Calculated properties

* the reaction H2* → 2 H* on Ru(10-15) precovered with 2.4 acac per nm², 1.69 nm² cell, acac: acetylacetonate: optB88-vdW//rev-vdW-DF2 (remark: the same calculation in rev-vdW-DF2 missed its lab check on clean surfaces' barriers; the clean surface's cell may differ in width) change in transition-state energy from the clean surface, with both energies relative to the gas 0.09 eV
* In-Zn-O in the amorphous phase (In:Zn at. ratio 5:1), H atom (neighbours In at 1.79 Å (which has 5 O), In at 2.24 Å (6 O); nearest O at 2.31 and 2.54 Å) at interstitial H (charge -1; as H on metal; nearest metals In at 1.8 Å, In at 2.2 Å, In at 2.8 Å, In at 3.0 Å and In at 3.3 Å): LAK on r2SCAN geometries (remark: such values missed their lab check, which had only other elements; a learned potential made the glass; the structure isn't a minimum in HSE06; usually not the lowest form at this charge) ²H quadrupolar coupling constant (C_Q) 0.045 MHz, η_Q 0.43
* ZrSi₂ in Cmcm, No. 63, migration of the He interstitial, at the highest-energy saddle point for 3D diffusion, He coordinated by 1 Zr and 2 Si: r2SCAN QTAIM atomic charge q(He) -0.17 e, helium atomic volume V from Bader partitioning 4.1 Å3
* three-step thermal ALD process for Mo₂N with a MoO₂Br₂ dose, a NH₃ dose and a H₂ dose, in that order, on Mo/N-terminated β-Mo₂N(001), doses: 10 Pa for 2 s then 100 Pa for 10 s then 100 Pa for 10 s, with 5 s purges: a mean-field microkinetic model on optB88-vdW//rev-vdW-DF2 (worse than guessing on published processes) (remark: this model missed its lab check; the model lacks some of a nitride's states, so a lack of growth may be false; saturation is unsure, as dense layers rebuild the surface; no growth of Mo2N; that may be false, as this functional puts deposition too far uphill) net Mo GPC at 100 °C 0.00 atoms/nm², net N GPC at 100 °C 0.00 atoms/nm², net Mo GPC at 200 °C 0.00 atoms/nm², net N GPC at 200 °C 0.00 atoms/nm²
* second transition state in the aqueous cleavage of the Sn-N bond of Sn(OH)3-NHSn(OH)3 (a cluster model of the oxidised surface of a nitride of Sn) by F⁻, 3 further explicit waters, etchant at 1 mol/L, a path on which the metal first binds the new group; at this point: Sn-N breaks: ωB97M-V/SMD//B3LYP-D4 Wiberg bond index of the Sn–N bond to the leaving group 0.06
* gas-phase ligand exchange Ir(Me-amd)(CO)2 + SiH2Cl2 → IrCl(CO)2 + SiH2ClN(C(CH3)(NCH3))(CH3), Me-amd: N,N'-dimethylacetamidinate: ωB97X-D3(BJ) Ir-Cl distance (new bond, first product) 2.23 angstrom, Mayer bond order between the newly bonded Ir and Cl atoms in the first product 0.98, Hirshfeld charge of Ir in the first product 0.11 e, d(Si–N) of the new bond in the second product 1.79 angstrom, MBO(Si–N) for the new bond in the second product 1.37, Hirshfeld charge of the silicon atom in the second product 0.33 e
* surface reaction SiBr* + H* → HBr* + Si* on the Si-terminated Mo₅Si₃(110) surface: harmonic transition-state theory on RPBE//rev-vdW-DF2 log10 of the site-normalized forward rate constant in s⁻¹ at unit coverages, 200 °C -7.6, log10 of the site-normalized forward rate constant in s⁻¹ at unit coverages, 300 °C -3.9, log10 of the site-normalized forward rate constant in s⁻¹ at unit coverages, 400 °C -1.3, log10 of the reverse rate constant in s⁻¹ at 300 °C, per site at unit coverages 9.7
* amorphous mixed oxide of indium, gallium and zinc in the atomic proportions 3:2:1, quenched, defect-free, sample ID 3: LAK ΔSCF on r2SCAN geometries (remark: such values missed their lab check; a learned potential made the glass) change in the mean O 1s − In 3d binding energy difference relative to crystalline In₂O₃ 0.10 eV, shift of the average ΔBE (O 1s − Ga 2p) from its value in crystalline β-Ga₂O₃ -0.35 eV, change in the mean O 1s − Zn 2p binding energy difference relative to crystalline ZnO -0.28 eV
* ZrO₂ in P4₂/nmc, No. 137, tetragonal phase, tensile loading in the [110] direction, all other stress components relaxed: r2SCAN (remark: past the first instability in r2SCAN) volumetric strain at a tensile strain of 50% 54.9 %, volumetric strain at a tensile strain of 52.5% 57.2 %, volumetric strain at a tensile strain of 55% 55.5 %
* (111) surface of germanium with every outermost atom terminated by a single hydrogen atom, etch step (*Ge)3Ge(OH) + H2O(g) → (*Ge)2Ge(OH)2 + *GeH (H2O breaking the Ge-Ge back bond), 1.25 nm² slab model: rev-vdW-DF2//r2SCAN+rVV10 (remark: r2SCAN+rVV10 missed its lab check on barriers) forward barrier from the adsorbed state 2.08 eV, E(TS) − E(separated reactants) 1.70 eV, reverse barrier height 1.02 eV
* alpha-quartz SiO₂ in P3₂21, No. 154, complex of N at the O position and Na at an interstitial site, charge +1, spin 1/2, about C1 symmetry, nucleus: O with 2 Si at 1.60 to 1.62 Å, 2.68 Å from the atom with the most spin: HSE06 p contribution to the site's PAW-sphere spin magnetisation 0.032 electrons
* clean 4H-SiC(11-20) after uptake of 11.2 HCl/nm², removal of one surface atom as SiCl4(g), A = 1.07 nm² per surface cell: HSE06//r2SCAN+rVV10 (remark: not checked against measurements; a rebuilt layer, which a real surface needn't reach; an upper bound) E_removal (easiest site found, any ligands from the surface) 1.78 eV